Calculated properties

compound, space group, system, method, remark, surface energy [J/m²]
WRe2Os2C2, P63/mmc, (20-21) surface, r2SCAN, -, 3.67
Ba₄FeNbO₈, P2₁/c, (102) face, r2SCAN+U, perhaps lowered by a distortion, 0.61
Sc₂ZrO, Cmmm, (130) face, r2SCAN, -, 1.54
L10 FeNi, P4/mmm, (101) surface, r2SCAN, -, 2.34
Sr₂Ca₂MnTiGe₂O₁₂, P1, (010) face, r2SCAN, -, 1.26
Ca2Y2MnFeZr2O12, Cc, (20-1) surface, r2SCAN, -, 1.26
TaMn₂Fe₆, R-3, (3-1-21) face, r2SCAN, -, 2.44
RhIrAl₂, P4/mmm, (102) face, r2SCAN, -, 2.00
YMnScS₄, Imma, (110) face, r2SCAN, may be polar, 0.75
MnGa₄, Im-3m, (411) face, r2SCAN, -, 1.24
Mn₆GeSi, P4/mmm, (001) face, r2SCAN, -, 1.78
B₄C, Cm, (001) face, r2SCAN, may be polar, 2.90
La2Th3, I4/mmm, (105) surface, r2SCAN+rVV10, -, 1.10
WMn₄SiB₂, I4/mcm, (213) face, r2SCAN, -, 2.19
Al3VO7, R3m, (11-23) surface, r2SCAN, may be polar, 1.49
BeB2O4, R-3, (11-20) surface, r2SCAN, -, 1.33
Fe4NiPt2Ga, I4/mmm, (100) surface, r2SCAN, -, 2.17
Rh₃CuAl₄, P4/mmm, (110) face, r2SCAN, -, 1.86
MoTc₂B₂, C2/m, (112) face, PBEsol, -, 2.91
Mn₃Ni₂₄Ge₅, P4/mmm, (102) face, r2SCAN, -, 2.44
Sr₂RhO₅, P2₁/c, (001) face, r2SCAN, may be polar, 0.70
LaWO₃, Pnma, (001) face, r2SCAN, -, 1.15
HfTi₅Cr₆Ge₆, P-62m, (0001) face, r2SCAN, -, 1.98
Rb2SnO3, Cmcm, (100) surface, r2SCAN, -, 0.44
BeThN₂, I-42d, (101) face, r2SCAN, perhaps lowered by a distortion, 0.25
Sc₂Nb₃Mn₉Al, C2, (40-1) face, r2SCAN, -, 1.99
perovskite CaNbO₃, -, (100) face, PBEsol, -, 1.29
LaPtIn, P-62m, (11-20) face, r2SCAN, -, 1.07
HgAs₂O₆, P-31m, (10-12) face, r2SCAN+rVV10, -, 0.85
UTi, P6/mmm, (11-21) face, r2SCAN, -, 2.13
Pt₈ReO₄(PO₄)(SO₄)₆, P2, (100) face, r2SCAN, -, 0.45
In2Ge2Te, I41/amd, (100) surface, r2SCAN+rVV10, -, 0.70